Calculations on the aqueous oxidation of the Si-Ge bond of SiH(GeH3)2-GeH3 (a cluster model of SiGe) by HO2⁻ (3 further explicit waters, etchant at 1 mol/L, multistep oxidation) with LC-ωPBE-D3(BJ)/SMD//B3LYP-D4 (remark: this method missed its lab check; ωB97M-V's barriers for Ge and SiGe are far above those from measured etch rates) yield a largest free energy barrier at 25 °C measured from the reactants or any preceding minimum of 93.6 kJ/mol and a base-10 logarithm of the per-bond Eyring rate in s⁻¹ at 25 °C and an etchant concentration of 1 mol L⁻¹ of -3.6.
With r2SCAN-D4/SMD//B3LYP-D4, we obtain for Si-Si bond cleavage in SiH$_2$(OH)-SiH$_2$SiH$_3$ (a cluster model of silicon) by F⁻ in aqueous solution (3 further explicit waters, etchant at 1 mol/L, associative path) (remark: this method missed its lab check) a largest free energy barrier at 25 °C measured from the reactants or any preceding minimum of 45.9 kJ/mol and a base-10 logarithm of the per-bond Eyring rate in s⁻¹ at 25 °C and an etchant concentration of 1 mol L⁻¹ of 4.8.
With DLPNO-CCSD(T)/CBS//B3LYP-D4 plus ωB97M-V/SMD solvation, we obtain for H$_3$PO$_4$ attack on SiH$_3$-OH in water with cleavage of the Si-O bond (3 further explicit waters, etchant at 1 mol/L, associative path) (remark: this method missed its lab check) a largest free energy barrier at 25 °C measured from the reactants or any preceding minimum of 72.9 kJ/mol and a base-10 logarithm of the per-bond Eyring rate in s⁻¹ at 25 °C and an etchant concentration of 1 mol L⁻¹ of 0.0.
With ωB97M-V/SMD//B3LYP-D4, we obtain for the reaction of the F⁻ anion with Si(OH)$_3$–OSi(OH)F$_2$ (model compound for SiO$_2$) that cleaves the Si–O linkage in water (3 further explicit waters, etchant at 1 mol/L, associative path) (remark: this method missed its lab check) a largest free energy barrier at 25 °C measured from the reactants or any preceding minimum of 37.2 kJ/mol, a base-10 logarithm of the per-bond Eyring rate in s⁻¹ at 25 °C and an etchant concentration of 1 mol L⁻¹ of 6.3 and a log_10 of the per-bond second-order Eyring rate constant (M⁻¹ s⁻¹) at 25 °C in the dilute limit of 7.7.